DFT results

V_S^{0} (site 3 of 4) in ordered ZnS0.5Se0.375Te0.125 (#156) (pure-element reservoirs, 48-atom supercell) was studied in optB88-vdW (remark: doubtful: it includes the strain energy of another functional's geometry), where its formation energy E_f equals 4.04 eV.
ordered Mg0.25Cd0.25Zn0.5O (100) (#119) (11.1 Å thin film) was studied in GGA-PBEsol, where its electron affinity equals 4.01 eV.
Pb_Si in VSi2 (#139) (sublattice concentration 1/18) was studied in r²SCAN+SOC, where its substitutional energy equals 3.60 eV.
Zr substituting for Y in KYSiS4 (P21) (1 in 4) was studied in PET-OMat-S (machine-learned potential), where its substitutional energy equals 1.84 eV.
A slab model of the (110) surface of Yb2Si2O7 (roughly 11 Å in thickness, outermost O sites occupied by S) was studied in GGA-PBEsol, where its workfunction equals 6.44 eV.
Within HSE06, TaVO4 (001) (#14) (7.5 Å thin film) is found to have an electron affinity of 3.67 eV.
Co5Ta4 (100) (#139) (8.0 Å thin film) was studied in r²SCAN, where its electronic density of states near the Fermi level (within about 0.2 eV) equals 0.923 states/eV per atom.
ordered Ge0.4Si0.6 (001) (#15) (d_slab = 6.2 Å, hydrogen termination) was studied in r²SCAN, where its electron affinity equals 3.01 eV.
Within SG4, SnHgCs2Te4 (100) (#121) (9.0 Å thin film) (remark: doubtful: it includes the strain energy of another functional's geometry) is found to have a surface energy per unit area of 0.14 J/m^2.
Zn2Ti3N (001) (#213) (8.4 Å thin film) was studied in PET-MAD-S 1.6 (machine-learned potential), where its surface energy per unit area equals 2.41 J/m^2.
Within MS1, the (001) surface of MoNi2 (Cmcm) (6.2 Å film) is found to have an electronic density of states near the Fermi level (within about 0.2 eV) of 0.784 states/eV per atom.
Within r²SCAN+SOC, Zr2HfSc (001) (#62) (19.2 Å thin film) (remark: doubtful: it includes the strain energy of another functional's geometry) is found to have a surface energy per unit area of 1.83 J/m^2.
AuAgRb2H6 (100) (#139) (8.7 Å thin film) was studied in HSE06, where its electron affinity equals 1.81 eV.
Within GGA-PBEsol, a neutral Ag vacancy (site 4 of 5) in Ag12InAl3 (P4/mmm) (32-atom cell, from the pure elements) is found to have a formation energy E_f of 0.79 eV.
Within HSE06, Sn2Au3Pd2 (#12) is found to have an electronic density of states near the Fermi level (within about 0.2 eV) of 0.236 states/eV per atom.
Within SCAN, ordered BiSbSTe0.5Se1.5 (#8) is found to have an electron effective mass m* of 0.24 m_0.